DFT results

| Formula | Symmetry | Theory | Result |
|---|---|---|---|
| NdMn2 | Ama2, #40 | r2SCAN | states at the Fermi level per eV per atom of its element (Nd 5d) 0.75; states at the Fermi level per eV per atom of its element (Mn 3d) 0.36 |
| Y4CoIn | C2/c, #15 | r2SCAN | net moment 0.00 μB/atom |
| MgHfZrIn | P4/nmm, #129 | r2SCAN | field gradient Vzz (In) 13.2 ×10²¹ V/m²; field gradient's asymmetry (In) 0.00; quadrupole coupling size (In) 246 MHz; highest NQR line (In) 41.0 MHz |
| Am6ZrO12 | R-3, #148 | r2SCAN | volume 14.6 Å³/atom |
| YZn9Al2 | I41/amd | r2SCAN | nearest neighbours (Zn–Zn) 2.53 Å; nearest neighbours (Zn–Al) 2.59 Å; nearest neighbours (Y–Zn) 3.24 Å |
| AgScTe2 | P2/m, #10 | r2SCAN+rVV10 | elastic constant (C11) 74.1 GPa; elastic constant (C12) 32.7 GPa; elastic constant (C13) 33.5 GPa; elastic constant (C22) 83.5 GPa; elastic constant (C23) 35.7 GPa; elastic constant (C33) 66.7 GPa |
| Ca2P2S6 | R-3, #148 | r2SCAN+rVV10 | gap slope with pressure -51.9 meV/GPa; calculated gap slope with log volume 1.05 eV; calculated least direct gap slope with log volume 0.52 eV; hydrostatic bulk modulus 20.3 GPa |
| C2H6KNO4S2 | P21/c | r2SCAN+rVV10 | field gradient Vzz (K) 0.81 ×10²¹ V/m²; field gradient's asymmetry (K) 0.52; quadrupole coupling size (K) 1.18 MHz; highest NQR line (K) 0.618 MHz; field gradient Vzz (N) 8.48 ×10²¹ V/m²; field gradient's asymmetry (N) 0.75 |